Formula  Space group  System  Functional  Remark  Result
TlHf2C MAX phase  -  -  LDA  -  density of states within about 0.4 eV of the Fermi energy 0.286 states/eV per atom
Mg3Nb6O11  P-3m1  Ge substituting for Mg (6-fold site), 1 in 6  r²SCAN+rVV10  -  substitution energy 5.3 eV
SnNiPdTi  F-43m  -  PBEsol  -  cell volume per atom 15 Å3/atom
Al3PdCa3Ge2  P31m  silicon-on-germanium substitution, 1 out of 6  r²SCAN  -  cell parameter a 6.938 Å; lattice parameter c 4.390 Å; average distance from the dopant site to its 9 nearest neighbors 2.912 Å; volumetric strain based on volume per atom -0.273 %
half-Heusler LiMgBi  F-43m  -  PBEsol  -  incompressibility 34 GPa
magnesium aluminate  Cmcm  molybdenum-on-magnesium substitution, 1 out of 6  M06-SX  doubtful  calculated max. energy gap near E_F 3.298 eV
LaPdAuAg  R3m  neutral Pd vacancy, 32-atom cell, from the pure elements  PET-MAD-S 1.6 (machine-learned potential)  -  formation enthalpy 1.0 eV
RuSrTeO6  P312  neutral oxygen-site vacancy, pure-element reservoirs, 27-atom supercell  r²SCAN+D3(BJ)  doubtful: it includes the strain energy of another functional's geometry  formation enthalpy 3.1 eV
NbOBrI2  C2  -  HSE06+D3(BJ)  -  heat of formation -1.4 eV atom⁻¹
Sc4As2SeS  P2/m  neutral scandium-site vacancy (next to 3 As, 2 S and 1 Se), supercell size: 32 atoms  LDA  -  density of states within about 0.4 eV of the Fermi energy 0.324 states/eV per atom
AgYS2  C2  (100) face, 16.6 Å thick layer  r²SCAN  -  EA 4.4 eV
PtCaAs  P-6m2  (11-20) face, 6.3 Å thick layer  HSE06  doubtful: it includes the strain energy of another functional's geometry  surface energy σ 1.1 J m-2